Computed values

DFT-r2SCAN predicts that a single interstitial Ru atom in a-MgSiO$_{3}$ (q = 0 e, averaged over the simulation cells) (remark: a learned potential made the glass) has a Bader charge of Ru (at the start of migration) of 0.10 e, a net spin moment (at the start of migration) of 2 μB, a distance from Ru to its nearest atom (at the start of migration) of 2.02 Å and a strain energy of the glass (at the start of migration) of 2.94 eV.

PW6B95-D3(BJ)//ωB97X-D3(BJ) gives the gas-phase ligand-exchange reaction WCl$_{5}$ + Zn(C$_{2}$H$_{5}$)$_{2}$ → W(C$_{2}$H$_{5}$)Cl$_{4}$ + Zn(C$_{2}$H$_{5}$)Cl (remark: not checked against measurements; strong spin-orbit coupling is left out) an activation enthalpy at 298 K (from separated reactants, doublet path) of -28.9 kJ/mol.

ωB97M-V/C-PCM//B3LYP-D4 predicts that the aqueous cleavage of the Si-F bond of Si(SiH3)3-F (a cluster model of silicon after a halogen's etch) by water (helped by NH4⁺) (3 more waters included explicitly, 1 mol dm⁻³ etchant, proceeds directly with no adduct) (remark: this method missed its lab check) has a Gibbs energy barrier at 25 °C (largest rise from the reactants or any minimum reached first) of 96.4 kJ/mol and a log10 of the Eyring rate per bond in s⁻¹ (25 °C, 1 mol/L of etchant) of -4.1.

transition-state theory on rev-vdW-DF2//r2SCAN+rVV10 predicts that the reaction Si-H* + BCl3 → Si-BCl2* + HCl (ligand exchange on a hydrogen-ended surface) on 2×1-reconstructed Si(100) with each dimer atom terminated by one H (1.18 nm² simulation cell) (remark: not checked against measurements) has a log10 of the rate constant of crossing the barrier in s⁻¹ (from the adsorbed state, 300 °C) of 0.6 and a log10 of the rate constant of crossing the barrier in s⁻¹ (from the adsorbed state, 400 °C) of 2.3.

transition-state theory on r2SCAN-D4//PBE0-D3(BJ) gives the gas-phase reaction Mo(NEtMe)4 → Mo(NHMe)(NEtMe)3 + C2H4 (remark: not checked against measurements) a log10 of the high-pressure rate constant in s⁻¹ (200 °C) of -15.8, a log10 of the high-pressure rate constant in s⁻¹ (300 °C) of -10.6 and a log10 of the high-pressure rate constant in s⁻¹ (400 °C) of -7.0.

r2SCAN+rVV10 predicts that the reaction C4H9S* + H2O → BuSH + OH* at a full inhibitor layer of butanethiol (bound by BuSH + OH* → C4H9S* + H2O; 3.1 per nm²) on a-Ta$_{2}$O$_{5}$ with a surface OH coverage of 4.7 per nm² (1.27 nm² periodic slab model) (remark: one patch of a glass that a learned potential made; the slab has a lower form) has a H-S distance at the transition state (a bond that the reaction forms) of 1.55 Å, a O-Ta distance at the transition state (a bond that the reaction forms) of 2.07 Å, a O-H distance at the transition state (a bond that the reaction breaks) of 1.31 Å, a S-Ta distance at the transition state (a bond that the reaction breaks) of 2.64 Å, a lower bound on the transition state's imaginary frequency of 968 cm-1 and a zero-point correction to the transition-state energy (relative to the separated reactants) of -0.05 eV.

DFT-HSE06 predicts that W on Hf's site in HfO2 (Pca21) has a distance from the W atom to its nearest neighbour, O (charge -1) of 2.07 Å, a displacement of the W atom from the lattice site (charge -1) of 0.31 Å, a distance from the W atom to its nearest neighbour, O (charge -3) of 2.03 Å, a displacement of the W atom from the lattice site (charge -3) of 0.71 Å, a distance from the W atom to its nearest neighbour, O (charge -4) of 2.02 Å and a displacement of the W atom from the lattice site (charge -4) of 0.76 Å.

DFT (LDA) gives vacancy-compensated Mg-doped Pca2₁ HfO$_{2}$, Mg on 3.12% of cation sites and vacancies on 1.56% of O sites (epitaxially strained to the (111) plane of the polar phase at 0% biaxial strain, in its own lowest-energy orientation, single Hf$_{31}$MgO$_{63}$ SQS) (remark: not checked against measurements) an energy relative to the polar Pca21 film of 0.0 meV per formula unit.

DD-PBE0 predicts that interstitial hydrogen in low-density amorphous InGaZnO$_{4}$ (5.24 g/cm³) (structure 4, 168 atoms per cell, E$_{F}$ = E$_{C}$, μ = ½E(H$_{2}$)) (remark: a learned potential made the glass; the activation energy is too high, to judge by measurements; the highest saddle's energy is only estimated) has a lowest formation energy plus long-range migration barrier (charge +1) of 0.91 eV.

HSE06 + Boltzmann transport with a constant mean free path gives YRh$_{2}$Si (No. 194) (r2SCAN-optimized geometry) (remark: the same calculation in r2SCAN missed its lab check; a component's sign depends on the scattering that is assumed; so anisotropic that a polycrystal's value can lie far from the mean) an ordinary weak-field Hall coefficient at 295 K (negative if electron-like) (field along a) of 2.45 ×10⁻¹⁰ m³/C, an ordinary weak-field Hall coefficient at 295 K (negative if electron-like) (field along c) of 25.6 ×10⁻¹⁰ m³/C and an ordinary weak-field Hall coefficient at 295 K (negative if electron-like) (averaged over directions) of 10.2 ×10⁻¹⁰ m³/C.

r2SCAN+rVV10 gives 1T-TiS$_{2}$ monolayer, free-standing, with one top-side S point vacancy and one Rh atom (adsorbed state for incidence from below) a Bader charge of Rh of -0.18 e, a shortest Rh-S distance of 2.21 Å and a shortest Rh-Ti distance of 2.64 Å.

ωB97X-D3(BJ) gives the transition state of the gas-phase ligand exchange SiH2Cl2 + SiH2Cl2 → SiHCl3 + SiH3Cl (on the singlet surface) a magnitude of the imaginary frequency of 153 cm-1, a Si-Si distance (additional bond between the two reactants) of 2.87 Å, a Si-Si Mayer bond order (additional bond between the two reactants) of 0.20 and a total Hirshfeld charge on the first reactant's atoms of 0.05 e.

ωB97M-V//ωB97X-D3(BJ) gives the gas-phase ion-pair formation e⁻ + RuMe2 → RuMe⁺ + CH3⁻ + e⁻ (remark: not checked against measurements; a ground state's spin is unsure) a thermochemical threshold energy at 0 K of 9.76 eV.

DFT-HSE06 predicts that the C$_\text{Si}$–Vac$_\text{Si}$ complex in zinc blende Si$_{0.5}$Ge$_{0.5}$ (No. 216) (an ordered alloy, charge +1, spin 1/2, about Cs symmetry, nucleus: Si with 4 Ge at 2.40 to 2.41 Å, 6.12 Å from the atom with the most spin, mean of 2 alike) (remark: sensitive to the k-mesh) has a net spin on the atom (in its Voronoi cell) of 0.013 electrons, a net s spin on the atom (in its PAW sphere) of 0.001 electrons and a net p spin on the atom (in its PAW sphere) of 0.005 electrons.

r2SCAN+rVV10 predicts that a monolayer of In$_{2}$Se$_{3}$ based on the α-In$_{2}$Se$_{3}$ structure (at -4% biaxial strain, uniform polarization reversal at fixed lattice, starting with the fourfold metal below and sixfold above, s is the path length over all atoms) (remark: not checked against measurements) has an energy relative to the start at s = 0.39 Å of 4.2 meV per 5-atom cell, an energy relative to the start at s = 0.9 Å of 10.7 meV per 5-atom cell, an energy relative to the start at s = 1.31 Å of 1.7 meV per 5-atom cell, an energy relative to the start at s = 1.72 Å of -30.3 meV per 5-atom cell, an energy relative to the start at s = 2.18 Å of -78.8 meV per 5-atom cell and an energy relative to the start at s = 2.59 Å of -90.9 meV per 5-atom cell.

ωB97M-V//ωB97X-D3(BJ) predicts that the gas-phase dissociation MoO(OMe)2⁺ → MoO(OMe)⁺ + OCH3 (remark: not checked against measurements) has a dissociation energy at 0 K of 4.18 eV.

rev-vdW-DF2 gives CH$_{2}$NH(ads) → CH$_{2}$(ads) + NH(ads) on mixed-terminated (Al/Sc) Al$_{3}$Sc(111) (remark: this method missed its lab check) an activation barrier from the adsorbed reactant of 1.02 eV and an energy of the transition state relative to the gas-phase reactant of -1.09 eV.

rev-vdW-DF2//r2SCAN+rVV10 gives RuCpEt(CO)2 adsorbed on amorphous Si2N2O with 1.7 NH2, 3.4 OH and 3.4 NH per nm² (adsorbed without dissociation, 0.85/nm²) (remark: not checked against measurements; one small patch, and a learned potential made the glass; the surface is metastable, as it has a lower form) an adsorption energy (negative if bound) of -0.72 eV.

DD-RSH-CAM predicts that an Y$_\text{Ga}$ center in hexagonal GaN has a distance from the Y atom to its nearest neighbour, N (charge 0) of 2.15 Å and a displacement of the Y atom from the lattice site (charge 0) of 0.03 Å.

RPBE//rev-vdW-DF2 gives CH$_{3}$N(C)CCHN(CH$_{2}$)CH$_{2}$* → CH$_{2}$N(CH$_{2}$)CHC* + CH$_{3}$NC* over Ni-terminated δ-Ni$_{2}$Si (100) (b < a < c) (remark: not checked against measurements) a reaction energy (each species adsorbed separately) of -0.42 eV.

LAK gives L12 LiAu$_{3}$ (r2SCAN-optimized geometry) a ballistic conductance per area (across the (001) plane) of 0.647 ×10¹⁵ S/m², a ballistic conductance per area (across the (110) plane) of 0.687 ×10¹⁵ S/m² and a ballistic conductance per area (across the (111) plane) of 0.690 ×10¹⁵ S/m².

harmonic transition-state theory on optB88-vdW//rev-vdW-DF2 predicts that the reaction Cu(acac)2* → Cu(CH3C(O)CHC(CH2)O)(acac)* + H* on Al-terminated θ-CuAl2(001) precovered with 3.8 CH3 per nm² (1.83 nm² cell, acac: acetylacetonate) (remark: the same calculation in rev-vdW-DF2 missed its lab check on clean surfaces' barriers; the surface itself rearranges; the search may have missed a lower arrangement of the layer; may be too fast, as any rise to the separated fragments isn't counted) has a log10 of the reaction probability per collision from the gas (300 °C, if the layer doesn't block it) of 0.0.

r2SCAN+rVV10 gives the reaction [C4H7O]* + Ru(tmm)(CO)3 → [C4H7O]Ru(tmm)(CO)2* + CO (Ru(tmm)(CO)3 = tricarbonyl(trimethylenemethane)ruthenium) at a full inhibitor layer of butanal (bound by butanal → C4H7O* + ½ H2; 5.6 per nm²) on clean TiN(100) (1.78 nm² periodic slab model) (remark: not checked against measurements) a reaction energy (from the separated reactants to the adsorbed products) of 2.06 eV.

B2GP-PLYP-D3(BJ)//ωB97X-D3(BJ) gives the gas-phase ion-pair formation e⁻ + FeCp(CO) → FeCp⁻ + CO⁺ + e⁻ (remark: not checked against measurements; spin-contaminated) a thermochemical threshold energy at 0 K of 14.87 eV.